{"formula": "bixbyite In2O3", "sg": "Ia-3", "case": "W_In–V_In pair, charge +1, spin 1/2, on the In site with 6 O at a mean 2.18 Å and the In site with 6 O at a mean 2.19 Å, about C1 symmetry, nucleus: In with 6 O at 2.07 to 2.30 Å, 2.3 Å from the atom with the most spin", "xc": "HSE06", "remark": "this charge is never the stable one", "CQ(¹¹⁵In) [MHz]": 106, "η": 0.53, "N↑ − N↓ in the atom's Voronoi cell [electrons]": -0.006, "PAW-sphere s spin population of the atom [electrons]": -0.006, "Np↑ − Np↓ in the atom's PAW sphere [electrons]": -0.005, "integrated d spin density inside the atomic PAW sphere [electrons]": 0.002}